crystal  space group  method  electronic density of states near the Fermi level (within about 0.4 eV) [states/eV per atom]
hafnium titanium indium nitride (HfTiInN)  P-3m1, trigonal  N12  0.452